Calculated properties

We ran r2SCAN on a neutral Cu interstitial in LuF3 in Pm-3m (32-atom cell) and found that its total magnetic moment per cell is 1 Bohr magnetons.